With LDA, we obtain for RuTiO4 in Cmmm, orthorhombic a mean density of states in a window of roughly ±0.2 eV centred on EF of 0.623 states/eV per atom, a spin polarisation in the vicinity of the Fermi level of -34.28 % and a maximum local spin moment of 0.531 μ_B.

With LDA, we obtain for the (110) Heusler Ga2IrLi surface (film 4.3 angstroms in thickness) a mean density of states in a window of roughly ±0.2 eV centred on EF of 0.391 states/eV per atom.

Calculations on the (0001) Sm surface in R-3m, rhombohedral (film 6.1 angstroms in thickness) with PBE yield a mean density of states in a window of roughly ±0.2 eV centred on EF of 7.375 states/eV per atom, a spin polarisation in the vicinity of the Fermi level of 84.29 % and a maximum local spin moment of 5.719 μ_B.

With LDA, we obtain for a 2D slab of ZrTaS4 in P2/m, monoclinic (2 layers thick) a mean density of states in a window of roughly ±0.2 eV centred on EF of 0.374 states/eV per atom.

Calculations on the (010) B27 TiSi surface (film 5.4 angstroms in thickness) with RPBE yield a mean density of states in a window of roughly ±0.2 eV centred on EF of 0.588 states/eV per atom.

Calculations on a thin (001)-oriented layer of CrO2 (around 7 Å in thickness) with PBEsol yield a mean density of states in a window of roughly ±0.2 eV centred on EF of 0.170 states/eV per atom, a spin polarisation in the vicinity of the Fermi level of 83.49 % and a maximum local spin moment of 2.611 μ_B.

With r²SCAN, we obtain for a thin (101)-oriented layer of ZnPd (thickness of about 9 Å, with substitution of the outermost Zn by Hg) a mean density of states in a window of roughly ±0.2 eV centred on EF of 0.275 states/eV per atom.

Calculations on the (100) surface of RuPdGe2 in P21 (9.7 Å film) with PBE yield a mean density of states in a window of roughly ±0.2 eV centred on EF of 0.332 states/eV per atom.

Calculations on the (001) surface of orthorhombic PtSi in Pnma (8.9 Å film) with PW91 yield a mean density of states in a window of roughly ±0.2 eV centred on EF of 0.388 states/eV per atom.

Calculations on the (11-20) surface of CoNiSi4 in R-3m (7.5 Å film) with r2SCAN+rVV10 (remark: doubtful) yield a mean density of states in a window of roughly ±0.2 eV centred on EF of 0.367 states/eV per atom.

With LDA, we obtain for the (100) WMoSi4 surface in Cmmm, orthorhombic (film 9.0 angstroms in thickness) a mean density of states in a window of roughly ±0.2 eV centred on EF of 0.451 states/eV per atom.

With PBEsol+D3, we obtain for the (110) surface of B2 MgAg in Pm-3m (11.6 Å film) a mean density of states in a window of roughly ±0.2 eV centred on EF of 0.343 states/eV per atom.

Calculations on hcp Ru in P63/mmc, hexagonal with PBEsol yield a mean density of states in a window of roughly ±0.2 eV centred on EF of 0.803 states/eV per atom and an average vF of 6.720 10⁵ m/s.

With PBE, we obtain for InAu3 in Pmmn, orthorhombic a mean density of states in a window of roughly ±0.2 eV centred on EF of 0.327 states/eV per atom.

Calculations on the (100) BiGaNiIr surface in Pmn21, orthorhombic (film 7.8 angstroms in thickness) with r2SCAN+rVV10 yield a mean density of states in a window of roughly ±0.2 eV centred on EF of 0.505 states/eV per atom.

With PBEsol, we obtain for the (100) surface of WMo3N2 in Imm2 (8.4 Å film) a mean density of states in a window of roughly ±0.2 eV centred on EF of 0.632 states/eV per atom.

Calculations on the (10-10) anti-NiAs-type NbN surface (film 5.2 angstroms in thickness) with PBEsol yield a mean density of states in a window of roughly ±0.2 eV centred on EF of 0.803 states/eV per atom.

With PBE, we obtain for the (10-10) L11 PtCo surface in R-3m, rhombohedral (film 5.5 angstroms in thickness) a mean density of states in a window of roughly ±0.2 eV centred on EF of 1.292 states/eV per atom, a spin polarisation in the vicinity of the Fermi level of -66.88 % and a maximum local spin moment of 2.000 μ_B.

Calculations on the (110) Sn4Cu surface in Ccce, orthorhombic (film 5.6 angstroms in thickness) with PBEsol yield a mean density of states in a window of roughly ±0.2 eV centred on EF of 0.420 states/eV per atom.

Calculations on B2NAs in C2/m, monoclinic with r2SCAN+rVV10 yield a mean density of states in a window of roughly ±0.2 eV centred on EF of 0.130 states/eV per atom.

Calculations on the (010) W3Nb2 surface in Fmmm, orthorhombic (film 4.5 angstroms in thickness) with r²SCAN yield a mean density of states in a window of roughly ±0.2 eV centred on EF of 1.123 states/eV per atom.

With PBE, we obtain for the (010) NiCoSi2 surface in Pmc21, orthorhombic (film 11.5 angstroms in thickness) a mean density of states in a window of roughly ±0.2 eV centred on EF of 0.498 states/eV per atom.

With rev-vdW-DF2, we obtain for the (100) AgIrSi2 surface in Pmn21, orthorhombic (film 3.6 angstroms in thickness) a mean density of states in a window of roughly ±0.2 eV centred on EF of 0.344 states/eV per atom.

With LDA, we obtain for a thin (001)-oriented layer of Ag2Sc (thickness of about 14 Å, with substitution of the outermost Ag by Cu) a mean density of states in a window of roughly ±0.2 eV centred on EF of 0.777 states/eV per atom.

Calculations on the (100) Fe2SrAs2 surface in I4/mmm, tetragonal (film 6.0 angstroms in thickness) with r²SCAN yield a mean density of states in a window of roughly ±0.2 eV centred on EF of 0.408 states/eV per atom, a spin polarisation in the vicinity of the Fermi level of 18.24 % and a maximum local spin moment of 2.839 μ_B.

Calculations on the (100) AuCd-type PtMo surface (film 9.0 angstroms in thickness) with WC yield a mean density of states in a window of roughly ±0.2 eV centred on EF of 0.942 states/eV per atom.

Calculations on breithauptite (NiSb) in P63/mmc, hexagonal with PBEsol yield a mean density of states in a window of roughly ±0.2 eV centred on EF of 0.549 states/eV per atom and an average vF of 5.907 10⁵ m/s.

With LDA, we obtain for the (001) orthorhombic CrB surface (film 8.7 angstroms in thickness) (remark: doubtful) a mean density of states in a window of roughly ±0.2 eV centred on EF of 0.946 states/eV per atom.

With revPBE, we obtain for the (100) surface of Cu2As in P4/nmm (9.6 Å film) a mean density of states in a window of roughly ±0.2 eV centred on EF of 0.326 states/eV per atom.

Calculations on a 2D slab of vulcanite (CuTe) (2 layers thick) with revPBE+D3(BJ) yield a mean density of states in a window of roughly ±0.2 eV centred on EF of 0.361 states/eV per atom.

With PBEsol, we obtain for CdSe in Fm-3m, cubic (remark: doubtful) a mean density of states in a window of roughly ±0.2 eV centred on EF of 0.207 states/eV per atom.

Calculations on the (001) rutile RuO2 surface (film 15.5 angstroms in thickness) with PBEsol yield a mean density of states in a window of roughly ±0.2 eV centred on EF of 0.492 states/eV per atom.